When the P adatom on the (111) surface of cubic copper in Fm-3m (stepped (557) without reconstruction, close-packed A step with fourfold microfacet, 12.4 Å terrace width, 7.6 Å of step per P) is calculated with r²SCAN+rVV10 on rescaled PBEsol geometries (remark: this method missed its lab check), the step-edge binding energy Eb (most favourable terrace site to most favourable step site, positive for attraction to the step) is 0.95 eV, the ΔE_step per unit step length (P, terrace → step) is -126 meV/Å, the log10 of the step-to-terrace site occupancy ratio (most stable site of each, dilute Boltzmann estimate at 25 °C) is 16.1, the log10 of the step-to-terrace site occupancy ratio (most stable site of each, dilute Boltzmann estimate at 200 °C) is 10.1 and the log10 of the step-to-terrace site occupancy ratio (most stable site of each, dilute Boltzmann estimate at 400 °C) is 7.1.